the reaction Rh(cod)Cp(g) + 26 HCOOH(g) → Rh(s) + 39 CO(g) + 43/2 H2(g) + 13 H2O(g), cod: 1,5-cyclooctadiene by ωB97M(2) with measured sublimation enthalpies (remark: the same calculation in ωB97M-V missed its lab check) -> reaction enthalpy at 298 K 23.60 eV
reaction Ru(cod)(CO)3(g) + 4 N2H4(g) → Ru(s) + 8 HCN(g) + 3 CO(g) + 10 H2(g), cod: 1,5-cyclooctadiene by ωB97M(2) with measured sublimation enthalpies (remark: the same calculation in ωB97M-V missed its lab check) -> reaction enthalpy at 298 K 8.24 eV
reaction Ir(MeCp)(cod)(g) + 9/2 CH3OH(g) → Ir(s) + 7 C2H4(g) + 9/2 HCHO(g), cod: 1,5-cyclooctadiene by CCSD(T) with measured sublimation enthalpies -> reaction enthalpy at 298 K 6.41 eV
reaction Mo((CH3)3CN)2(N(CH3)2)2(g) + 8 SiHCl3(g) → MoSi2(s) + 6 SiCl4(g) + 2 CH3C(CH2)CH3(g) + 2 CH3NCH2(g) + 6 H2(g) + N2(g) by ωB97M(2) with measured sublimation enthalpies and rev-vdW-DF2's formation energy of the solid (remark: the same calculation in ωB97M-V missed its lab check) -> reaction enthalpy at 298 K 1.10 eV
reaction Cu(hfac)(vtms)(g) + 3/2 [AlI3]2(g) + 7/2 H2(g) → CuAl2(s) + Al(hfac)I2(g) + vtms(g) + 7 HI(g), hfac: hexafluoroacetylacetonate, vtms: vinyltrimethylsilane, SiC5H12 by ωB97M-V with measured sublimation enthalpies and rev-vdW-DF2's formation energy of the solid (remark: this method missed its lab check) -> reaction enthalpy at 298 K 5.60 eV
reaction Rh(acac)3(g) + Al(C2H5)3(g) → RhAl(s) + 3 CH3CHO(g) + 6 C2H4(g) + 3 CO(g), acac: acetylacetonate by ωB97M(2) with measured sublimation enthalpies and rev-vdW-DF2's formation energy of the solid (remark: the same calculation in ωB97M-V missed its lab check) -> reaction enthalpy at 298 K 4.82 eV
the reaction 13 AlH(CH3)2(g) + TiF4(g) → Al3Ti(s) + 6 Al(CH3)3(g) + 4 Al(CH3)2F(g) + 13/2 H2(g) by ωB97M(2) with measured sublimation enthalpies and rev-vdW-DF2's formation energy of the solid (remark: the same calculation in ωB97M-V missed its lab check) -> reaction enthalpy at 298 K -7.65 eV
the reaction MoCl5(g) + 5/3 (CH3)3CNH2(g) → Mo(s) + 5/3 CH3C(CH2)CH3(g) + 5/6 N2(g) + 5 HCl(g) by ωB97M-V with measured sublimation enthalpies (remark: this method missed its lab check) -> reaction enthalpy at 298 K 0.91 eV
reaction 2 Rh(acac)(CO)2(g) + 9 AlH(CH3)2(g) → Rh2Al9(s) + 2 CH3CCC(CH3)O(g) + 8 C2H2(g) + 6 CO(g) + 49/2 H2(g), acac: acetylacetonate by ωB97M(2) with measured sublimation enthalpies and rev-vdW-DF2's formation energy of the solid (remark: the same calculation in ωB97M-V missed its lab check) -> reaction enthalpy at 298 K 22.29 eV
reaction Co(Me-amd)2(g) → Co(s) + 2 CH3CN(g) + 2 HCN(g) + H2(g) + 2 CH4(g), Me-amd: N,N'-dimethylacetamidinate by ωB97M-V with measured sublimation enthalpies (remark: this method missed its lab check) -> reaction enthalpy at 298 K 1.46 eV
reaction Ru(tmm)(CO)3(g) + AlCl3(g) + 1/2 H2(g) → RuAl(s) + 2 C2H2(g) + 3 CO(g) + 3 HCl(g), tmm: trimethylenemethane by ωB97M-V with measured sublimation enthalpies and rev-vdW-DF2's formation energy of the solid (remark: this method missed its lab check) -> reaction enthalpy at 298 K 6.92 eV
the reaction Ni(CH2CHCH2)2(g) + 2 SiH3CH3(g) → NiSi2(s) + 2 CH3CHCH2(g) + H2(g) + 2 CH4(g) by ωB97M-V with measured sublimation enthalpies and rev-vdW-DF2's formation energy of the solid (remark: this method missed its lab check) -> reaction enthalpy at 298 K -4.00 eV
reaction Ru(chd)(CO)3(g) + 3 [AlH(CH3)2]2(g) → RuAl6(s) + chd(g) + 3 CO(g) + 6 CH3(g) + 6 CH4(g), chd: 1,3-cyclohexadiene by ωB97M(2) with measured sublimation enthalpies and rev-vdW-DF2's formation energy of the solid (remark: the same calculation in ωB97M-V missed its lab check) -> reaction enthalpy at 298 K 9.11 eV
reaction Pt(CH2CHCH2)2(g) + H2(g) → Pt(s) + 2 CH3CHCH2(g) by ωB97M(2) with measured sublimation enthalpies (remark: the same calculation in ωB97M-V missed its lab check) -> reaction enthalpy at 298 K -1.83 eV
reaction TiBr4(g) + 5/2 [AlCl3]2(g) + 7/2 H2(g) → TiAl(s) + 4 AlBrCl2(g) + 7 HCl(g) by CCSD(T) with measured sublimation enthalpies and rev-vdW-DF2's formation energy of the solid -> reaction enthalpy at 298 K 9.96 eV
reaction Ru(acac)3(g) + SiH4(g) → RuSi(s) + 3 CH3CHO(g) + 3 C2H4(g) + 3 CO(g) + 1/2 H2(g), acac: acetylacetonate by ωB97M(2) with measured sublimation enthalpies and rev-vdW-DF2's formation energy of the solid (remark: the same calculation in ωB97M-V missed its lab check) -> reaction enthalpy at 298 K 2.86 eV
reaction IrCp(CO)2(g) + SiHCl3(g) + 3/2 H2(g) → IrSi(s) + CpH(g) + 2 CO(g) + 3 HCl(g) by ωB97M(2) with measured sublimation enthalpies and rev-vdW-DF2's formation energy of the solid (remark: the same calculation in ωB97M-V missed its lab check) -> reaction enthalpy at 298 K 2.44 eV
reaction Ni(acac)2(g) + 3/2 [Al(N(CH3)2)3]2(g) → NiAl(s) + 2 Al(N(CH3)2)2(acac)(g) + 5 CH3NCH2(g) + 5/2 H2(g), acac: acetylacetonate by ωB97M-V with measured sublimation enthalpies and rev-vdW-DF2's formation energy of the solid (remark: this method missed its lab check) -> reaction enthalpy at 298 K 4.30 eV
reaction 3 Mo(CO)6(g) + SiH3N(CH3)2(g) → Mo3Si(s) + CH3NCH2(g) + 18 CO(g) + 2 H2(g) by ωB97M-V with measured sublimation enthalpies and rev-vdW-DF2's formation energy of the solid (remark: this method missed its lab check) -> reaction enthalpy at 298 K 6.49 eV
reaction Co(Me-amd)2(g) + SiH3CH3(g) → CoSi(s) + HMe-amd(g) + CH3NCNCH3(g) + C2H4(g) + 2 H2(g), HMe-amd: N,N'-dimethylacetamidine, Me-amd: N,N'-dimethylacetamidinate by ωB97M(2) with measured sublimation enthalpies and rev-vdW-DF2's formation energy of the solid (remark: the same calculation in ωB97M-V missed its lab check) -> reaction enthalpy at 298 K 0.26 eV
the reaction Ti(CH3)Cl3(g) + 2 SiCl4(g) + 6 H2(g) → TiSi2(s) + CH4(g) + 11 HCl(g) by ωB97M-V with measured sublimation enthalpies and rev-vdW-DF2's formation energy of the solid (remark: this method missed its lab check) -> reaction enthalpy at 298 K 6.52 eV
the reaction 3 Ir(acac)3(g) + 5/3 Si3H8(g) → Ir3Si5(s) + 9/2 CH3CHCH2(g) + 9 CH2CO(g) + 9/2 C2H4(g) + 9/2 CO2(g) + 20/3 H2(g), acac: acetylacetonate by ωB97M(2) with measured sublimation enthalpies and rev-vdW-DF2's formation energy of the solid (remark: the same calculation in ωB97M-V missed its lab check) -> reaction enthalpy at 298 K 9.12 eV
the reaction IrH(PF3)4(g) + AlH(CH3)2(g) → IrAl(s) + 4 PF3(g) + 2 CH4(g) by ωB97M-V with measured sublimation enthalpies and rev-vdW-DF2's formation energy of the solid (remark: this method missed its lab check) -> reaction enthalpy at 298 K -0.98 eV
reaction NbCp(CO)4(g) + 2 SiCl4(g) + 29/6 H2(g) → NbSi2(s) + 5/3 CH3CCH(g) + 4 CO(g) + 8 HCl(g) by CCSD(T) with measured sublimation enthalpies and rev-vdW-DF2's formation energy of the solid -> reaction enthalpy at 298 K 8.28 eV
reaction NiCp2(g) + SiH3N(CH3)2(g) → NiSi(s) + 2 CpH(g) + CH3NCH2(g) + H2(g) by CCSD(T) with measured sublimation enthalpies and rev-vdW-DF2's formation energy of the solid -> reaction enthalpy at 298 K -0.06 eV